DFT-PBE predicts that the (112̄0) face of trigonal GaAlSb₂ in P3m1 (4.4 Å film) has an electron affinity of 3.77 eV.